Calculated properties

the transition state of the gas-phase ligand exchange ReF6 + BCl3 → ReClF5 + BCl2F, doublet path, step 2 of 2 | ωB97X-D3(BJ) | Re-F distance (bond that the reaction breaks) 2.29 Å | Re-F Mayer bond order (bond that the reaction breaks) 0.26 | B-Cl distance (bond that the reaction breaks) 2.11 Å | B-Cl Mayer bond order (bond that the reaction breaks) 0.60 | Re-Cl distance (bond that the reaction forms) 2.41 Å | Re-Cl Mayer bond order (bond that the reaction forms) 0.77